Computed values

| Crystal | Symmetry | Functional | Volume [Å³ per atom] |
|---|---|---|---|
| ordered In0.75Ga0.25P | P-43m | PET-OMat-S (machine-learned potential) | 25 |